Calculated properties

Experiment gives NaYF4 (β, fluorite structure, Fm-3m) a density of 3.87 g/cm³ (298 K). According to DFT-r2SCAN, trigonal NaYF₄ (P3) has a density of 4.33 g/cm³, an energy above competing phases of -36 meV/atom and a cohesive energy of 5.46 eV/atom. According to DFT-r2SCAN, hexagonal ScMgB (P6₃/mmc) (nonmagnetic calculation) has a density of 2.65 g/cm³, a cohesive energy of 4.42 eV/atom and a states at Fermi level of 0.79 per eV per atom. According to DFT-PBE, monoclinic NiCr₂S₄ (C2/m) has a density of 4.51 g/cm³, an energy above competing phases of 37 meV/atom, a cohesive energy of 4.21 eV/atom and a states at Fermi level of 0.32 per eV per atom. According to DFT-PBE, cubic GaZr₄Se₄S₄ (F4̄3m) has a density of 4.60 g/cm³, an energy above competing phases of 63 meV/atom, a cohesive energy of 5.17 eV/atom and a states at Fermi level of 0.60 per eV per atom.